First-principles data

the nickel copper antimonide NiCuSb2 (P-3m1, no. 164) was studied in DFT (r2SCAN), where its nickel 3d density of states at the Fermi energy per eV per nickel atom equals 0.34, its copper 3d density of states at the Fermi energy per eV per copper atom equals 0.11, its antimony 5s density of states at the Fermi energy per eV per antimony atom equals 0.062 and its antimony 5p density of states at the Fermi energy per eV per antimony atom equals 0.35.
Within r2SCAN shifted to the HSE06 gap, ZnAlAsSe (R3m, no. 160) is found to have a computed energy difference ΔE (absorption onset minus band gap) of 0.14 eV, a threshold energy for direct absorption of 10 per micrometer of 3.72 eV, a linear absorption coefficient (direct transitions, 589 nm) of 0.00 per μm and an ideal solar cell efficiency for a 0.5 μm thick absorber with direct absorption only of 11.1 %.
the yttrium nickel germanide Y2Ni3Ge2 (C2/m, no. 12) was studied in DFT (r2SCAN), where its reflectance trough wavelength equals 420 nm and its reflectance at the dip equals 40 %.
La4IrPt3 (Pmm2) was studied in DFT (r2SCAN), where its number of electrons in occupied 5d states per Pt atom equals 8.9 and its platinum 5d band centre (filled states only, Fermi level at zero) equals -3.40 eV.
the calcium mercury bromide Ca3HgBr8 (R-3m, no. 166) was studied in r2SCAN + spin-orbit coupling, where its valence-band spin splitting Δv equals 0.00 meV, its coefficient α of the SOC-induced valence-band spin splitting equals 0.00 eV Å, its conduction-band spin splitting equals 0.00 meV and its CB spin-splitting coefficient α equals 0.00 eV Å.
C18H12F3NO3 (P-1) was studied in r2SCAN+rVV10, where its number of electrons in occupied 2p states per N atom equals 3.3, its DOS-weighted average of E − E_VBM over occupied N 2p states equals -5.61 eV, its number of electrons in occupied 2p states per F atom equals 5.2 and its DOS-weighted average of E − E_VBM over occupied F 2p states equals -5.87 eV.
Within DFT (r2SCAN), the strontium chromium copper arsenide SrCrCuAs2 (I-4m2, no. 119) is found to have a magnitude of the Cr quadrupole coupling constant of 7.15 MHz, a highest ν_NQR(Cr) of 3.57 MHz, an electric field gradient Vzz at Cu of 2.06 ×10²¹ V/m², a Cu quadrupolar asymmetry parameter ηQ of 0.00, a magnitude of the Cu quadrupole coupling constant of 11.0 MHz and a highest ν_NQR(Cu) of 5.49 MHz.
Within DFT (r2SCAN), intermetallic Hf2RhGa3 (Cm, no. 8) is found to have an ε1 at 633 nm of 1.8 and an ε″(633 nm) of 20.
intermetallic YRuGa2 (Pnma, no. 62) was studied in DFT (r2SCAN), where its volume-normalized absorption cross section of a small nanosphere in water (400–700 nm) equals 12 μm²/μm³ and its volume-normalized absorption cross section of a small nanosphere in water (700–1350 nm) equals 4.3 μm²/μm³.
SrIr6SiAs3 (P-6m2, no. 187) was studied in DFT (r2SCAN), where its imaginary part of the interband dielectric function at 3 eV equals 19 and its imaginary part of the interband dielectric function at 5 eV equals 10.
LaMn3Ga4O12 (Im-3) was studied in r2SCAN+U, where its average volume per atom equals 10.2 Å³/atom.
Cs3Y2ScS6 (C2/m) was studied in r2SCAN+rVV10, where its energy above the convex hull equals 10 meV atom⁻¹, its crystal binding energy relative to isolated atoms equals 4.92 eV/atom and its crystallographic density Dx equals 4.08 g cm⁻³.
Within DFT (r2SCAN), intermetallic Mg2Cu4Al3 (Cmce, no. 64) is found to have an imaginary part of the interband dielectric function at 0.5 eV of 108, an imaginary part of the interband dielectric function at 0.75 eV of 68, an imaginary part of the interband dielectric function at 1 eV of 38, an imaginary part of the interband dielectric function at 1.25 eV of 26, an imaginary part of the interband dielectric function at 1.5 eV of 22 and an imaginary part of the interband dielectric function at 2 eV of 13.
Within DFT (r2SCAN), Rb4PoO4 (P-1) is found to have an energy above the convex hull of 0.0 meV atom⁻¹, a crystal binding energy relative to isolated atoms of 3.21 eV/atom, a crystallographic density Dx of 4.83 g cm⁻³ and a formation enthalpy with spin-orbit coupling of -1.311 eV/atom.
the strontium scandium tungsten oxide Sr2ScWO6 (P2_1/c, no. 14) was studied in r2SCAN+U, where its number of electrons in occupied 3d states per Sc atom equals 1.3, its DOS-weighted average of E − E_VBM over occupied Sc 3d states equals -4.72 eV, its number of electrons in occupied 5d states per W atom equals 3.3, its DOS-weighted average of E − E_VBM over occupied W 5d states equals -5.42 eV, its number of electrons in occupied 2p states per O atom equals 5.1 and its DOS-weighted average of E − E_VBM over occupied O 2p states equals -4.23 eV.
Within DFT (r2SCAN), intermetallic Hf5In2 (C2/m, no. 12) is found to have an imaginary part of the interband dielectric function at 3 eV of 16 and an imaginary part of the interband dielectric function at 5 eV of 9.2.
Li8SbS6 (R-3) was studied in DFT (r2SCAN), where its effective hole mass parallel to the ab plane equals 14 m₀ and its hole effective mass along c equals 15 m₀.
Within r2SCAN+rVV10 shifted to the HSE06 gap, C36H30Br2MnO2P2 (P1, no. 1) is found to have a n (λ = 589 nm, E at 46° to b) of 1.74, a n(589 nm) at 17° from the a axis of 1.80 and a principal refractive index at 589 nm (axis inclined 24° to c) of 1.82.
the cobalt manganese oxide CoMnO4 (P2/m, no. 10) was studied in r2SCAN+U+rVV10, where its E_form equals -1.28 eV/atom.
Within DFT (r2SCAN), intermetallic La2MgIn (Fm-3m, no. 225) is found to have a reflectance trough wavelength of 540 nm and a reflectance at the dip of 55 %.
Ca2AgNpO6 (C2/m) was studied in DFT (r2SCAN), where its maximum spin moment within an atomic sphere equals 0.95 Bohr magnetons.
the scandium rhodium silicide ScRhSi2 (Pnma, no. 62) was studied in DFT (r2SCAN), where its elastic stiffness constant C44 equals 98.6 GPa, its elastic stiffness constant C55 equals 88.8 GPa and its elastic stiffness constant C66 equals 73.7 GPa.
intermetallic Ba2Pt3AuZn4 (P-4m2, no. 115) was studied in DFT (r2SCAN), where its ρλ along the worst axis equals 40.8 ×10⁻¹⁶ Ω m².
the niobium vanadium arsenide NbVAs (Pnma, no. 62) was studied in DFT (r2SCAN), where its reflectivity at 450 nm equals 53 %, its reflectivity at 550 nm equals 54 %, its reflectivity at 633 nm equals 58 % and its reflectivity at 650 nm equals 59 %.